Calculated properties

formula, case, method, remark, transition-state energy referenced to the vapor-phase reactant [eV]
H₂O₂* dissociation into OOH* + H* on the Rh(111) surface at an acac coverage of 1.9 nm⁻², "1.57 nm² cell, acac: acetylacetonate", RPBE//rev-vdW-DF2, "any barrier to entering the layer is left out; only an estimate, as no saddle converged; a reactant or product has no intact minimum; further bonds break past the saddle", 0.61
the reaction Ru(Me-amd)2(CO)2* → Ru(Me-amd)2(CO)* + CO* on Ru(0001) precovered with 23.9 B per nm², "1.59 nm² cell, Me-amd: N,N'-dimethylacetamidinate", optB88-vdW//rev-vdW-DF2, "the same calculation in rev-vdW-DF2 missed its lab check on clean surfaces' barriers; the barrier may be too high, as the path starts above the reactants' lowest state; the surface itself rearranges; the search may have missed a lower arrangement of the layer", -0.09
elementary step Mo(acac)3* → Mo(acac)2* + acac* on Mo(110) with 8.0 CO nm⁻² preadsorbed, "1.75 nm² cell, acac: acetylacetonate", r²SCAN+rVV10//rev-vdW-DF2, the same calculation in rev-vdW-DF2 missed its lab check on clean surfaces' barriers; a lower path may have been missed; any barrier to entering the layer is left out, -2.75
elementary step WBr₅* → WBr₄* + Br* on the Si termination of tetragonal WSi₂(112) at 5.6 nm⁻² I precoverage, lateral cell area: 1.24 nm², rev-vdW-DF2, "this method missed its lab check on clean surfaces' barriers; the layer has a lower arrangement that the search missed; the surface itself rearranges; the layer rearranges into a higher form than its reference, and a lower one may exist; may include a further rebuilding of the surface; any barrier to entering the layer is left out", -0.15
elementary step CH₃OH* → CH₃O* + H* on PF₃-covered Ir(111) with 2.9 preadsorbed PF₃ per nm², lateral cell area: 1.03 nm², r²SCAN+rVV10//rev-vdW-DF2, the same calculation in rev-vdW-DF2 missed its lab check on clean surfaces' barriers; any barrier to entering the layer is left out, -0.12
reaction Al(N(CH3)2)2(Cp)* → Al(N(CH3)2)2* + (Cp)* on Al/Cu-terminated θ-CuAl2(101), -, optB88-vdW//rev-vdW-DF2, the same calculation in rev-vdW-DF2 missed its lab check; the saddle has no imaginary mode on a rigid slab, -2.05
reaction Ti(N(CH3)2)2Cl2* → Ti(N(CH3)2)2Cl* + Cl* on Si-terminated C54-TiSi2(111) precovered with 13.9 H per nm², lateral cell area: 1.36 nm², RPBE//rev-vdW-DF2, the surface itself rearranges; may include a further rebuilding of the surface; any barrier to entering the layer is left out, 1.79
reaction SiHCl₃* → SiCl₃* + H* on Si-terminated CoSi₂(111) precovered with 3.4 acac per nm², "1.49 nm² cell, acac: acetylacetonate", RPBE//rev-vdW-DF2, "the layer has a lower arrangement that the search missed; counts from the reactant's rearranged layer; the barrier may be too low, as DFT didn't follow the whole path; a lower path may have been missed", 3.18